Computed values

At the r2SCAN+D4 level, antimony(III) sulfide (Sb$_2$S$_3$) (R$\bar{3}$m) shows a heat of formation of -0.2 eV per atom. In the lab, Sb2S3 (stibnite, Pnma) shows a formation enthalpy of -151.4 kJ/mol (298.15 K). According to r²SCAN, Y$_3$NiSn$_3$ (C2/m) has a heat of formation of -0.8 eV per atom. At the r²SCAN level, Ce$_2$Ta$_2$C$_3$ (Cmmm) shows a heat of formation of -0.4 eV per atom. According to r²SCAN, Ba$_{21}$OSe$_6$S$_8$F$_{12}$ (P$\bar{3}$1m) has a heat of formation of -3.1 eV per atom. According to r²SCAN, Li2Sr3B26 (Pbam) has a heat of formation of -0.4 eV per atom. According to r²SCAN, Zr$_5$Mo$_2$Ge$_2$C$_6$ (P6$_3$/mmc) has a heat of formation of -0.7 eV per atom. According to r²SCAN, BaMgC (P4/nmm) has a heat of formation of 0.3 eV per atom. According to r2SCAN+rVV10, AuGe$_{16}$F$_{31}$ (Pm) has a heat of formation of -2.1 eV per atom. At the r2SCAN+rVV10 level, LiRhAl$_2$ (Fm$\bar{3}$m) shows a heat of formation of -0.7 eV per atom. At the r2SCAN+rVV10 level, Ag2CdGeTeSe3 (Cm) shows a heat of formation of -0.3 eV per atom. According to r2SCANh, La$_2$Te$_2$S (Cmc2$_1$) has a heat of formation of -2.2 eV per atom. According to r²SCAN, SnGe2O6 (P42/mnm) has a heat of formation of -1.8 eV per atom. At the r²SCAN level, NaBa$_4$SiS$_4$ (I$\bar{4}$) shows a heat of formation of -1.9 eV per atom. According to r²SCAN, Ni$_4$Ir$_3$Al$_4$Si$_4$ (P$\bar{4}$3m) has a heat of formation of -0.5 eV per atom. According to r²SCAN, Ba$_2$Sr$_3$Rh$_9$P$_7$ (P$\bar{6}$) has a heat of formation of -0.9 eV per atom. At the r²SCAN level, GdHf$_6$NbO$_{16}$ (P1) shows a heat of formation of -3.7 eV per atom. According to r²SCAN, Cu$_3$In$_5$Sb$_2$S$_6$ (I$\bar{4}$3m) has a heat of formation of -0.5 eV per atom. At the r²SCAN level, Ti2OsIr2Ge2 (R3m) shows a heat of formation of -0.7 eV per atom. According to r2SCAN+rVV10, Y$_5$Hf$_3$N$_8$ (R$\bar{3}$m) has a heat of formation of -2.1 eV per atom. According to HSE06, Ca4ScGaAl2O10 (P21/c) has a heat of formation of -3.0 eV per atom. At the r²SCAN level, Sr3Ca4Zn8Os(CO3)16 (R-3) shows a heat of formation of -1.9 eV per atom. According to r²SCAN, Y$_2$RuO$_6$ (P2$_1$/c) has a heat of formation of -2.5 eV per atom. At the r²SCAN level, HeHf$_{18}$ (P$\bar{6}$m2) (spin-unpolarized) shows a heat of formation of 0.1 eV per atom. According to r2SCAN+rVV10, Be$_2$GeSiAs$_4$ (Pc) has a heat of formation of -0.3 eV per atom.